With r²SCAN+rVV10, we obtain for the otherwise clean, siloxane-terminated (0001) surface of α-quartz SiO₂ at an adsorbed HCl coverage of 7.0 nm⁻² (1.44 nm² cell) (remark: a rebuilt layer, which a real surface needn't reach; from a provisional projection) a mean H-O ICOHP for added H bonded to 1 O of -9.11 eV and a mean hydrogen–oxygen bond order (ICOBI) for added hydrogen bound to 1 O of 0.75.
Calculations on the surface obtained by adsorbing 2.6 HCl per nm² on the bare (101) face of anatase TiO₂ (1.16 nm² cell) with r²SCAN+rVV10 (remark: from a provisional projection) yield a mean H-O ICOHP for added H bonded to 1 O of -9.23 eV and a mean hydrogen–oxygen bond order (ICOBI) for added hydrogen bound to 1 O of 0.76.
Calculations on hydroxylated α-Al2O3(0001), with 15.3 bridging OH per nm², after adsorbing 2.9 HCl per nm² (1.37 nm² cell) with r²SCAN+rVV10 (remark: from a provisional projection) yield a mean H-O ICOHP (added H bonded to 1 Cl and 1 O) of -5.95 eV, a mean H-O bond order ICOBI (added H bonded to 1 Cl and 1 O) of 0.48, a mean H-Cl ICOHP (added H bonded to 1 Cl and 1 O) of -3.71 eV and a mean H-Cl bond order ICOBI (added H bonded to 1 Cl and 1 O) of 0.40.
With r²SCAN+rVV10, we obtain for the initially bare bixbyite In₂O₃(111) surface at an adsorbed HF coverage of 0.6 nm⁻² (1.78 nm² cell) (remark: from a provisional projection) a mean H-O ICOHP for added H bonded to 1 O of -9.34 eV and a mean hydrogen–oxygen bond order (ICOBI) for added hydrogen bound to 1 O of 0.82.